Calculated properties

* ZnO (space group P63mc), Br on O's site at the I2 stacking fault on (0001), charge +1: r²SCAN QTAIM charge of Br in the site adjacent to the fault plane -0.55 e, d_min(Br–X) at the site nearest the fault plane, X = any neighboring atom 2.456 angstrom, Q_Bader(Br), far from the fault -0.56 e, shortest interatomic distance to Br at a site far from the fault 2.459 angstrom
* HfO2(-111) (monoclinic, hydroxylated, 2.3 terminal OH nm⁻² + 2.3 bridging OH nm⁻²), Br atom (in Br3Hf; bonded to Hf, and to Hf of the surface; one of 2 alike) of reacted HfBr4 (split into Br3Hf (on Hf and O) and Br (on Hf)), coverage 0.76 per nm²: r2SCAN on r2SCAN+rVV10 geometries (remark: other products may be lower) initial-state Bader charge of Br (no core hole) -0.64 e, Q_Bader of Br (final state, incl. core-hole charge) 0.06 e, Bader electron gain ΔN of the adsorbate in response to core ionization (overestimates the transferred charge) 0.22